Computed values

1. Sn3Se4Te2 (space group P-3m1): r2SCAN+rVV10 (remark: doubtful: it includes the strain energy of another functional's geometry) ΔH_f -0.31 eV/atom